{"compound": "27R-carborundum", "system": "-1.5% uniaxial deformation along [1-100]", "method": "r2SCAN", "minimum optical phonon frequency ω_min at the Γ point (imaginary modes negative) [1/cm]": 102.4}
{"compound": "CoPt3", "space_group": "Pm-3m", "method": "HSE12s", "minimum optical phonon frequency ω_min at the Γ point (imaginary modes negative) [1/cm]": 111.7}
{"compound": "vanadium monohydride", "space_group": "Cccm", "method": "PBEsol", "volume per atom [A^3/atom]": 7.7}
{"compound": "Fe3MoSi2", "space_group": "P4/mmm", "system": "uniaxial ε_[001] = +1.6%, ε⊥ = 0", "method": "vdW-DF-C09", "average DOS within approximately ±0.2 eV of the Fermi level [states/eV per atom]": 0.628, "elastic strain energy [meV per atom]": 4.071, "σ (uniaxial, tension positive) [GPa]": 6.748}